First-principles data

Calculations on an O vacancy with added H near the interface of Al2O3 on Ga-terminated GaAs(001) (0.1 Å into the amorphous Al2O3 from interface 1, the upper cation-terminated (001) face of GaAs against Al2O3) with r²SCAN (remark: one site in one model; one charge is only metastable; the same calculation in HSE06 missed its lab check) yield a (+1/0) charge transition level above the VBM of GaAs of 1.27 eV and a (+1/-1) charge transition level above the VBM of GaAs of 0.90 eV. Calculations on vacancy-containing Hf₀.₅Zr₀.₅O₂, antipolar o-phase (Pbca), 1.56% of O lattice sites unoccupied without compensation (polar-phase (111) in-plane lattice, ε∥ = +2%, this phase in its lowest-energy epitaxial orientation, single quasirandom Hf₁₆Zr₁₆O₆₃ supercell) with HSE06 on r2SCAN+rVV10 geometries (remark: not checked against measurements) yield a highest occupied level relative to that of the polar Pca2_1 film, aligned at the anions of 0.00 eV and a CBM relative to the polar Pca21 film's CBM, anion-aligned of -0.01 eV. With r2SCAN on HSE06 geometries, we obtain for the Al_{Si}–O_{C} complex in 4H-carborundum (4H host, C-sublattice h site and Si-sublattice k site, 0 charge state, spin-1/2, near-C1 symmetry) a spin population summed over all Al atoms of 0.02 electrons, a spin population summed over all C atoms of 0.19 electrons, a spin population summed over all O atoms of 0.10 electrons and a spin population summed over all Si atoms of 0.69 electrons. With r²SCAN, we obtain for zirconium(III) nitride (ZrN) [Fm3̄m] (uniaxial strain ⊥ (110), zero transverse strain) (remark: past the first instability in r2SCAN) a bond distance r_Zr–N (bond with the largest elongation, ε_tensile = 36%) of 2.737 Å. With HSE06, we obtain for the point defect Cr_{Si} in disilicon dinitride oxide (Si₂N₂O) [Cmc2₁] (charge +1, spin 1/2, about C1 symmetry, nucleus: Cr with 1 O at 1.70 Å and 3 N at 1.75 to 1.77 Å, part of the defect and with the most spin) (remark: not checked against measurements) a CQ(⁵³Cr) of -20.4 MHz and an EFG asymmetry (Vxx − Vyy)/Vzz of 0.83. With r²SCAN, we obtain for InAs [F-43m] (in tension along [211], other stresses relaxed) a volume strain εV in tension at ε = 15% of 7.4 %, a volume strain εV in tension at ε = 17.5% of 8.8 %, a volume strain εV in tension at ε = 20% of 10.3 %, a volume strain εV in tension at ε = 21.2% of 11.0 % and a volume strain εV in tension at ε = 22.5% of 12.3 %. With r2SCAN with HSE06 band edges, we obtain for the point defect As_{Al} in ordered Ga₀.₇₅Al₀.₂₅P [P4̄3m] (atomically ordered alloy) (remark: a charge may not be stable) a charge-state transition level (0/−) referenced to the VBM of 2.27 eV and a charge-state transition level (0/−) under the CBM of 0.02 eV. Calculations on [Sn(C₂H₈N₂)(OH)]⁺ in aqueous solution (trigonal pyramidal, singlet, ligand bound by 2 amine N; ligand, in any protonation state: ethylenediamine) with ωB97M-V/SMD//B3LYP-D4 with 12 explicit outer waters yield a total outer-water charge (IAO) of 0.00 e.